Relaxed structures from a DFT study of H at the coincidence interface of Cu(111) with Al-terminated wurtzite AlN(0001)

They can include metastable forms and reference structures, such as a clean host or a free molecule. Learned potentials proposed many of the starting structures, and made any amorphous part.

A periodic cell (Al36Cu91HN36), relaxed in r2SCAN with the first 31 atoms held:
164
Lattice="8.849 2.1896 0 -6.3207 6.5687 0 0 0 24.834" pbc="T T T"
Al -0.415 1.695 21.163
Al 2.532 2.424 21.188
Al 5.483 3.158 21.188
Al -2.521 3.887 21.188
Al 0.422 4.62 21.188
Al 3.372 5.347 21.188
Al -4.635 6.074 21.163
Al -1.684 6.802 21.188
Al 1.267 7.54 21.163
N 2.532 8.752 21.696
N -2.098 2.185 21.773
N 0.848 2.913 21.769
N 1.684 5.836 21.773
N 4.638 6.561 21.769
N -3.369 7.286 21.773
N -0.419 8.024 21.769
N 3.796 3.643 21.854
N -1.261 5.103 21.875
Cu 6.308 2.039 23.657
Cu -1.423 2.164 23.677
Cu 3.806 2.225 23.672
Cu 1.15 2.269 23.657
Cu 2.563 4.343 23.672
Cu 5.019 4.361 23.672
Cu 1.365 6.432 23.677
Cu 3.929 6.621 23.657
Cu -3.725 6.712 23.677
Cu 2.532 8.752 23.653
Cu -0.07 4.348 23.751
Cu -2.51 4.449 23.751
Cu -1.202 6.512 23.751
Cu -0.019 1.45 0.855
Cu 5.041 1.442 0.899
Cu 2.501 1.486 0.882
Cu -1.272 3.618 0.934
Cu 3.796 3.64 0.901
Cu 6.309 3.595 0.882
Cu 1.27 3.66 0.899
Cu -5.044 5.85 0.854
Cu 0.027 5.831 0.935
Cu 2.577 5.838 0.881
Cu 5.076 5.818 0.897
Cu -2.539 5.851 0.934
Cu 1.279 8 0.855
Cu 1.263 0.713 2.948
Cu 7.588 2.9 2.947
Cu 2.532 7.285 2.947
Cu -2.529 2.894 2.97
Cu 0.006 2.9 2.962
Cu 2.53 2.905 2.962
Cu 5.057 2.903 2.962
Cu -3.795 5.09 2.962
Cu -1.263 5.093 2.978
Cu 1.274 5.095 2.97
Cu 3.796 5.092 2.961
Cu -2.532 7.289 2.972
Cu 0.002 7.288 2.962
Cu -1.265 2.171 5.019
Cu 1.267 2.167 5.014
Cu 3.794 2.17 5.022
Cu 6.318 2.171 5.015
Cu -2.531 4.361 5.032
Cu -0.003 4.355 5.031
Cu 2.527 4.354 5.021
Cu 5.052 4.36 5.022
Cu -3.791 6.546 5.02
Cu -1.263 6.546 5.033
Cu 1.26 6.546 5.02
Cu 3.788 6.546 5.014
Cu 2.527 8.737 5.01
Cu -0.002 1.439 7.069
Cu 2.53 1.435 7.075
Cu 5.052 1.433 7.086
Cu -1.274 3.627 7.104
Cu 1.26 3.622 7.085
Cu 3.788 3.624 7.077
Cu 6.311 3.628 7.074
Cu -5.058 5.808 7.07
Cu -2.527 5.813 7.106
Cu -0.005 5.806 7.103
Cu 2.522 5.807 7.072
Cu 5.052 5.813 7.087
Cu 1.253 8.003 7.067
Cu 1.267 0.694 9.105
Cu 0 2.897 9.146
Cu 2.529 2.887 9.134
Cu 5.044 2.896 9.132
Cu 7.577 2.899 9.102
Cu -3.798 5.068 9.149
Cu 3.778 5.072 9.134
Cu -0.02 7.27 9.144
Cu 2.511 7.261 9.102
Cu -2.538 2.892 9.155
Cu -1.272 5.079 9.204
Cu 1.254 5.074 9.152
Cu -2.533 7.268 9.156
Cu 2.518 8.723 11.117
Cu 1.24 2.127 11.188
Cu 3.793 2.079 11.236
Cu -1.257 2.15 11.208
Cu 6.343 2.156 11.179
Cu 2.445 4.375 11.236
Cu 5.11 4.391 11.233
Cu -3.813 6.52 11.217
Cu 1.248 6.55 11.205
Cu 3.764 6.562 11.186
Cu -0.015 4.339 11.317
Cu -2.54 4.35 11.322
Cu -1.266 6.536 11.318
H 3.784 3.622 11.996
Al 2.964 0.736 13.588
Al 0.825 2.917 13.582
Al -4.197 4.391 13.582
Al 6.728 4.377 13.588
Al -1.261 5.101 13.594
Al 1.694 5.817 13.587
Al -0.412 8 13.582
Al 2.531 8.753 13.61
Al 3.795 3.643 13.772
N -0.432 1.698 14.244
N -4.625 6.087 14.244
N 1.273 7.524 14.242
N 2.51 2.424 14.263
N 5.494 3.139 14.261
N -2.527 3.888 14.255
N 0.424 4.615 14.255
N 3.382 5.366 14.261
N -1.681 6.804 14.255
Al -0.423 1.699 16.151
Al 2.519 2.418 16.167
Al 5.494 3.149 16.166
Al -2.526 3.889 16.154
Al 0.423 4.614 16.154
Al 3.373 5.361 16.166
Al -4.628 6.079 16.151
Al -1.68 6.805 16.154
Al 1.267 7.531 16.15
N 3.795 3.643 16.75
N 0.841 2.913 16.773
N -4.208 4.376 16.773
N 6.743 4.377 16.771
N -1.261 5.102 16.768
N 1.686 5.829 16.77
N -3.363 7.292 16.771
N -0.417 8.018 16.772
N 2.531 8.752 16.756
Al -2.104 2.188 18.671
Al 0.846 2.915 18.673
Al 3.796 3.643 18.659
Al -1.261 5.103 18.664
Al 1.685 5.83 18.671
Al 4.64 6.562 18.673
Al -3.364 7.29 18.672
Al -0.419 8.021 18.672
Al 2.531 8.752 18.662
N -0.419 1.7 19.261
N 2.538 2.43 19.281
N 5.475 3.161 19.281
N -2.522 3.892 19.287
N 0.418 4.617 19.288
N 3.374 5.339 19.281
N -4.629 6.075 19.261
N -1.679 6.8 19.288
N 1.265 7.533 19.261

A slab (Al36Cu91HN36, net moment 0.9 μB), relaxed in r2SCAN with the first 31 atoms held:
164
Lattice="8.849 2.1896 0 -6.3207 6.5687 0 0 0 35.53" pbc="T T F"
Al -0.415 1.694 14.159
Al 2.531 2.423 14.184
Al 5.483 3.157 14.184
Al -2.521 3.886 14.184
Al 0.422 4.619 14.184
Al 3.371 5.346 14.184
Al -4.636 6.073 14.159
Al -1.685 6.801 14.184
Al 1.267 7.539 14.159
N 2.531 8.751 14.692
N -2.099 2.185 14.769
N 0.847 2.913 14.765
N 3.795 3.642 14.85
N 1.684 5.836 14.769
N 4.637 6.56 14.765
N -3.369 7.286 14.769
N -0.42 8.023 14.765
N -1.261 5.102 14.871
Cu 2.531 8.751 16.649
Cu 6.308 2.038 16.653
Cu -1.423 2.163 16.673
Cu 3.805 2.225 16.668
Cu 1.149 2.268 16.653
Cu -0.071 4.347 16.747
Cu 2.562 4.343 16.668
Cu -2.511 4.448 16.747
Cu 5.018 4.36 16.668
Cu 1.365 6.431 16.673
Cu -1.203 6.511 16.747
Cu 3.928 6.621 16.653
Cu -3.726 6.712 16.673
H 3.796 3.642 4.898
Al 0.801 2.892 6.521
Al 3.795 3.642 6.492
Al -4.206 4.42 6.52
Al -1.262 5.102 6.472
Al -0.379 7.993 6.521
Al 2.531 8.751 6.534
Al -2.092 2.177 6.898
Al 1.687 5.844 6.896
Al -3.379 7.283 6.895
N 2.513 2.449 7.194
N 5.47 3.128 7.195
N -2.53 3.903 7.224
N 0.411 4.602 7.224
N 3.403 5.349 7.194
N -1.665 6.8 7.224
N -0.404 1.675 7.284
N -4.658 6.072 7.283
N 1.277 7.558 7.283
Al 2.52 2.452 9.135
Al 5.463 3.132 9.135
Al 3.403 5.341 9.135
Al -0.399 1.685 9.193
Al -2.532 3.909 9.154
Al 0.407 4.598 9.153
Al -4.652 6.063 9.192
Al -1.659 6.799 9.153
Al 1.267 7.557 9.193
N 2.958 0.734 9.713
N 3.795 3.642 9.739
N 6.733 4.371 9.713
N 1.696 5.822 9.713
N 0.85 2.916 9.766
N -1.261 5.102 9.76
N 4.639 6.556 9.766
N -0.424 8.023 9.766
N 2.531 8.751 9.793
Al 0.851 2.916 11.679
Al 3.795 3.642 11.657
Al 6.739 4.375 11.657
Al -1.261 5.102 11.669
Al 1.689 5.825 11.658
Al 4.638 6.556 11.679
Al -3.363 7.295 11.657
Al -0.424 8.024 11.679
Al 2.531 8.751 11.693
N -0.425 1.705 12.238
N -4.621 6.076 12.238
N 1.262 7.524 12.238
N 2.54 2.427 12.26
N 5.475 3.163 12.26
N -2.521 3.887 12.263
N 0.421 4.619 12.263
N 3.37 5.337 12.26
N -1.684 6.8 12.263
Cu 5.04 1.444 18.731
Cu -0.02 1.452 18.685
Cu 2.499 1.49 18.714
Cu 3.795 3.642 18.737
Cu 6.307 3.594 18.712
Cu 1.27 3.663 18.731
Cu 2.58 5.84 18.713
Cu 5.077 5.818 18.73
Cu -5.042 5.851 18.685
Cu 1.279 8 18.685
Cu -1.273 3.618 18.765
Cu 0.028 5.833 18.766
Cu -2.54 5.853 18.766
Cu 1.261 0.717 20.782
Cu -2.53 2.895 20.805
Cu 0.006 2.903 20.799
Cu 2.528 2.91 20.802
Cu 5.055 2.904 20.802
Cu 7.587 2.902 20.781
Cu -3.796 5.094 20.799
Cu -1.262 5.096 20.81
Cu 1.277 5.1 20.806
Cu 3.797 5.096 20.802
Cu -2.536 7.294 20.806
Cu 0.001 7.291 20.798
Cu 2.533 7.289 20.781
Cu 2.525 8.742 22.849
Cu -1.266 2.171 22.857
Cu 1.263 2.171 22.858
Cu 3.789 2.174 22.867
Cu 6.318 2.175 22.858
Cu -2.533 4.361 22.863
Cu 0 4.362 22.863
Cu 2.528 4.362 22.867
Cu 5.052 4.361 22.867
Cu -3.798 6.552 22.857
Cu -1.268 6.553 22.863
Cu 1.262 6.554 22.857
Cu 3.787 6.553 22.858
Cu -0.007 1.444 24.921
Cu 2.522 1.445 24.926
Cu 5.051 1.446 24.926
Cu -1.27 3.634 24.924
Cu 1.258 3.634 24.926
Cu 3.786 3.635 24.932
Cu 6.315 3.636 24.926
Cu -5.065 5.825 24.921
Cu -2.536 5.824 24.924
Cu -0.006 5.825 24.923
Cu 2.521 5.825 24.926
Cu 5.049 5.825 24.927
Cu 1.258 8.015 24.921
Cu 1.254 0.709 26.982
Cu -2.538 2.9 26.982
Cu -0.009 2.899 26.981
Cu 2.518 2.899 26.984
Cu 5.048 2.899 26.984
Cu 7.576 2.899 26.981
Cu -3.804 5.089 26.982
Cu -1.274 5.089 26.98
Cu 1.254 5.089 26.982
Cu 3.782 5.089 26.984
Cu -2.538 7.279 26.982
Cu -0.009 7.279 26.981
Cu 2.518 7.278 26.981
Cu -1.273 2.168 29.023
Cu 1.255 2.167 29.025
Cu 3.784 2.168 29.025
Cu 6.313 2.168 29.024
Cu -2.538 4.358 29.022
Cu -0.01 4.357 29.023
Cu 2.518 4.358 29.025
Cu 5.048 4.358 29.024
Cu -3.802 6.547 29.024
Cu -1.273 6.547 29.023
Cu 1.255 6.547 29.023
Cu 3.783 6.548 29.025
Cu 2.519 8.736 29.024

A slab (Al36Cu91HN36), relaxed in r2SCAN with the first 31 atoms held:
164
Lattice="8.849 2.1896 0 -6.3207 6.5687 0 0 0 35.53" pbc="T T F"
Al -0.415 1.694 14.159
Al 2.531 2.423 14.184
Al 5.483 3.157 14.184
Al -2.521 3.886 14.184
Al 0.422 4.619 14.184
Al 3.371 5.346 14.184
Al -4.636 6.073 14.159
Al -1.685 6.801 14.184
Al 1.267 7.539 14.159
N 2.531 8.751 14.692
N -2.099 2.185 14.769
N 0.847 2.913 14.765
N 3.795 3.642 14.85
N 1.684 5.836 14.769
N 4.637 6.56 14.765
N -3.369 7.286 14.769
N -0.42 8.023 14.765
N -1.261 5.102 14.871
Cu 2.531 8.751 16.649
Cu 6.308 2.038 16.653
Cu -1.423 2.163 16.673
Cu 3.805 2.225 16.668
Cu 1.149 2.268 16.653
Cu -0.071 4.347 16.747
Cu 2.562 4.343 16.668
Cu -2.511 4.448 16.747
Cu 5.018 4.36 16.668
Cu 1.365 6.431 16.673
Cu -1.203 6.511 16.747
Cu 3.928 6.621 16.653
Cu -3.726 6.712 16.673
Al 0.844 2.911 6.503
Al 3.795 3.642 6.502
Al -1.262 5.101 6.501
Al 4.638 6.563 6.503
Al -0.417 8.021 6.503
Al 2.531 8.751 6.512
Al 6.746 4.372 6.876
Al 1.688 5.833 6.876
Al -3.369 7.29 6.876
N -0.398 1.691 7.236
N 2.526 2.446 7.229
N 5.466 3.141 7.229
N -2.531 3.906 7.229
N 0.409 4.6 7.229
N 3.394 5.339 7.229
N -4.647 6.059 7.236
N -1.662 6.799 7.229
N 1.261 7.555 7.236
Al -0.396 1.69 9.165
Al 2.526 2.448 9.156
Al 5.464 3.139 9.156
Al -2.532 3.908 9.156
Al 0.408 4.598 9.156
Al 3.396 5.338 9.156
Al -4.649 6.058 9.165
Al -1.66 6.799 9.156
Al 1.26 7.557 9.165
N 6.742 4.373 9.716
N 1.688 5.828 9.715
N -3.366 7.293 9.715
N 0.849 2.914 9.765
N 3.795 3.642 9.761
N -1.261 5.102 9.761
N 4.638 6.558 9.765
N -0.422 8.023 9.765
N 2.531 8.751 9.762
Al 0.849 2.914 11.678
Al 3.795 3.642 11.668
Al 6.743 4.375 11.658
Al -1.261 5.102 11.669
Al 1.686 5.829 11.658
Al 4.638 6.558 11.678
Al -3.365 7.291 11.658
Al -0.422 8.023 11.678
Al 2.531 8.751 11.676
N -0.423 1.702 12.237
N -4.625 6.075 12.237
N 1.264 7.528 12.237
N 2.539 2.424 12.262
N 5.478 3.163 12.262
N -2.521 3.887 12.264
N 0.421 4.618 12.264
N 3.369 5.339 12.262
N -1.684 6.8 12.264
Cu 5.04 1.444 18.731
Cu -0.02 1.452 18.686
Cu 2.5 1.489 18.715
Cu 3.796 3.642 18.737
Cu 6.308 3.596 18.714
Cu 1.27 3.664 18.73
Cu 2.579 5.84 18.714
Cu 5.077 5.818 18.729
Cu -5.042 5.851 18.685
Cu 1.279 8 18.686
Cu -1.272 3.618 18.765
Cu 0.029 5.833 18.766
Cu -2.54 5.853 18.765
Cu 1.262 0.716 20.782
Cu -2.528 2.896 20.807
Cu 0.007 2.903 20.798
Cu 2.529 2.909 20.801
Cu 5.057 2.904 20.8
Cu 7.589 2.902 20.781
Cu -3.794 5.092 20.798
Cu -1.261 5.095 20.808
Cu 1.276 5.1 20.808
Cu 3.798 5.096 20.8
Cu -2.533 7.292 20.808
Cu 0.002 7.292 20.798
Cu 2.534 7.29 20.782
Cu -1.262 2.172 22.857
Cu 1.264 2.171 22.858
Cu 3.791 2.174 22.864
Cu 6.32 2.174 22.858
Cu -2.528 4.364 22.867
Cu -0.003 4.362 22.867
Cu 2.529 4.362 22.863
Cu 5.054 4.361 22.863
Cu -1.264 6.55 22.867
Cu -3.796 6.55 22.855
Cu 1.262 6.556 22.856
Cu 3.789 6.553 22.858
Cu 2.526 8.742 22.852
Cu -0.003 1.446 24.923
Cu 2.525 1.441 24.921
Cu 5.052 1.442 24.921
Cu -1.273 3.63 24.935
Cu 1.259 3.636 24.922
Cu 3.789 3.634 24.926
Cu 6.319 3.637 24.921
Cu -5.061 5.822 24.923
Cu -2.533 5.83 24.935
Cu 0.002 5.821 24.936
Cu 2.522 5.825 24.921
Cu 5.054 5.825 24.921
Cu 1.259 8.015 24.922
Cu 1.26 0.707 26.979
Cu -2.554 2.89 27.006
Cu -0.006 2.902 26.978
Cu 2.521 2.897 26.972
Cu 5.053 2.899 26.972
Cu 7.58 2.903 26.979
Cu -3.798 5.087 26.978
Cu -1.271 5.089 26.977
Cu 1.275 5.078 27.006
Cu 3.784 5.09 26.971
Cu -2.534 7.299 27.006
Cu -0.009 7.278 26.978
Cu 2.517 7.277 26.979
Cu -1.276 2.169 29.021
Cu 1.238 2.157 29.008
Cu 6.334 2.155 29.009
Cu -2.535 4.359 29.021
Cu -0.008 4.357 29.021
Cu -1.269 6.546 29.021
Cu 1.26 6.542 29.023
Cu -3.795 6.551 29.022
Cu 3.787 6.57 29.008
Cu 2.522 8.736 29.023
Cu 3.788 2.171 29.073
Cu 2.524 4.354 29.073
Cu 5.046 4.357 29.073
H 3.786 3.627 30.004

A slab (Al36Cu91HN36), relaxed in r2SCAN with the first 31 atoms held:
164
Lattice="8.849 2.1896 0 -6.3207 6.5687 0 0 0 35.53" pbc="T T F"
Al -0.415 1.694 14.159
Al 2.531 2.423 14.184
Al 5.483 3.157 14.184
Al -2.521 3.886 14.184
Al 0.422 4.619 14.184
Al 3.371 5.346 14.184
Al -4.636 6.073 14.159
Al -1.685 6.801 14.184
Al 1.267 7.539 14.159
N 2.531 8.751 14.692
N -2.099 2.185 14.769
N 0.847 2.913 14.765
N 3.795 3.642 14.85
N 1.684 5.836 14.769
N 4.637 6.56 14.765
N -3.369 7.286 14.769
N -0.42 8.023 14.765
N -1.261 5.102 14.871
Cu 2.531 8.751 16.649
Cu 6.308 2.038 16.653
Cu -1.423 2.163 16.673
Cu 3.805 2.225 16.668
Cu 1.149 2.268 16.653
Cu -0.071 4.347 16.747
Cu 2.562 4.343 16.668
Cu -2.511 4.448 16.747
Cu 5.018 4.36 16.668
Cu 1.365 6.431 16.673
Cu -1.203 6.511 16.747
Cu 3.928 6.621 16.653
Cu -3.726 6.712 16.673
Al 0.844 2.91 6.503
Al 3.795 3.642 6.502
Al -1.262 5.101 6.5
Al 4.638 6.563 6.503
Al -0.417 8.02 6.503
Al 2.531 8.751 6.512
Al 6.746 4.371 6.876
Al 1.688 5.833 6.876
Al -3.369 7.29 6.876
N -0.398 1.69 7.236
N 2.526 2.446 7.229
N 5.466 3.14 7.229
N -2.531 3.905 7.229
N 0.409 4.6 7.229
N 3.394 5.339 7.229
N -4.647 6.059 7.236
N -1.662 6.798 7.229
N 1.261 7.555 7.236
Al -0.396 1.69 9.165
Al 2.526 2.448 9.156
Al 5.464 3.139 9.156
Al -2.532 3.908 9.156
Al 0.408 4.598 9.156
Al 3.396 5.338 9.156
Al -4.649 6.058 9.165
Al -1.66 6.799 9.156
Al 1.26 7.557 9.165
N 6.742 4.373 9.716
N 1.688 5.828 9.715
N -3.366 7.293 9.715
N 0.849 2.914 9.765
N 3.795 3.642 9.761
N -1.261 5.101 9.761
N 4.638 6.557 9.765
N -0.422 8.022 9.765
N 2.531 8.751 9.762
Al 0.849 2.914 11.678
Al 3.795 3.642 11.668
Al 6.743 4.375 11.658
Al -1.261 5.102 11.669
Al 1.686 5.829 11.658
Al 4.638 6.558 11.678
Al -3.365 7.291 11.658
Al -0.422 8.023 11.678
Al 2.531 8.751 11.676
N -0.423 1.702 12.237
N -4.625 6.075 12.237
N 1.264 7.528 12.237
N 2.539 2.424 12.262
N 5.478 3.163 12.262
N -2.521 3.887 12.264
N 0.421 4.618 12.264
N 3.369 5.339 12.261
N -1.684 6.8 12.264
Cu 5.04 1.444 18.732
Cu -0.02 1.452 18.685
Cu 2.5 1.491 18.715
Cu 3.796 3.643 18.736
Cu 6.308 3.594 18.713
Cu 1.27 3.663 18.731
Cu 2.58 5.841 18.714
Cu 5.077 5.819 18.73
Cu -5.041 5.852 18.685
Cu 1.279 8.001 18.684
Cu -1.272 3.617 18.766
Cu 0.031 5.834 18.766
Cu -2.541 5.854 18.766
Cu 1.261 0.718 20.782
Cu -2.529 2.895 20.805
Cu 0.007 2.903 20.8
Cu 2.53 2.913 20.802
Cu 5.056 2.905 20.802
Cu 7.59 2.902 20.78
Cu -3.796 5.095 20.8
Cu -1.261 5.097 20.805
Cu 1.279 5.101 20.806
Cu 3.799 5.097 20.801
Cu -2.535 7.296 20.807
Cu 0.004 7.293 20.799
Cu 2.534 7.292 20.781
Cu -1.264 2.169 22.856
Cu 1.266 2.171 22.858
Cu 3.789 2.177 22.869
Cu 6.321 2.178 22.859
Cu -2.531 4.363 22.859
Cu 0.002 4.363 22.859
Cu 2.531 4.364 22.869
Cu 5.054 4.362 22.868
Cu -3.798 6.556 22.857
Cu -1.266 6.555 22.859
Cu 1.267 6.557 22.858
Cu 3.788 6.554 22.86
Cu 2.527 8.744 22.856
Cu -0.003 1.449 24.927
Cu 2.526 1.446 24.933
Cu 5.054 1.446 24.924
Cu -1.269 3.631 24.915
Cu 1.259 3.635 24.925
Cu 3.789 3.637 24.936
Cu 6.316 3.639 24.932
Cu -5.059 5.824 24.926
Cu -2.537 5.829 24.915
Cu 0.001 5.828 24.915
Cu 2.523 5.825 24.932
Cu 5.053 5.828 24.925
Cu 1.257 8.016 24.925
Cu -1.271 5.092 26.942
Cu 1.257 0.713 26.978
Cu -2.531 2.912 26.994
Cu -0.01 2.914 26.993
Cu 2.521 2.903 26.982
Cu 5.051 2.9 26.981
Cu 7.579 2.9 26.978
Cu -3.788 5.089 26.993
Cu 1.246 5.089 26.995
Cu 3.786 5.092 26.982
Cu -2.528 7.272 26.995
Cu -0.015 7.271 26.993
Cu 2.522 7.281 26.977
Cu -1.272 2.144 29.018
Cu 1.256 2.178 29.021
Cu 3.789 2.171 29.02
Cu 6.309 2.165 29.019
Cu 2.52 4.358 29.019
Cu 5.049 4.363 29.019
Cu 3.794 6.548 29.019
Cu -3.82 6.566 29.02
Cu 1.281 6.561 29.018
Cu 2.522 8.739 29.023
Cu -2.526 4.365 29.067
Cu -0.016 4.365 29.069
Cu -1.271 6.54 29.068
H -1.272 5.091 30.013
